DFT results

GGA-PBEsol gives TiGeSi2N4O2 (P1, No. 1) (remark: doubtful) an average distance between Ge and its 4 nearest neighbours of 1.818 Å.
PBE+D3(BJ) predicts that SiGe3C2O4 (C2, No. 5) has an average distance between Ge and its 4 nearest neighbours of 1.881 Å and an average distance between Si and its 4 nearest neighbours of 1.766 Å.
GGA-PBE predicts that Li2ZnGe2O6 (P2) has an average distance between Ge and its 4 nearest neighbours of 1.771 Å.
GGA-PBE gives GeSiO4 (C2, No. 5) an average distance between Ge and its 4 nearest neighbours of 1.773 Å.
GGA-PBEsol predicts that SnGe2O6 (C2, No. 5) has an average distance between Ge and its 4 nearest neighbours of 1.759 Å and an average distance between Sn and its 4 nearest neighbours of 1.954 Å.
GGA-PBEsol predicts that Li4Cd2SiGeO8 (Pm) has an average distance between Ge and its 4 nearest neighbours of 1.770 Å and an average distance between Si and its 4 nearest neighbours of 1.651 Å.
GGA-PBE gives SnGeO4 (C2, No. 5) an average distance between Ge and its 4 nearest neighbours of 1.772 Å.
GGA-PBE predicts that HfGe3Si2N8 (Pm, No. 6) has an average distance between Ge and its 4 nearest neighbours of 1.862 Å.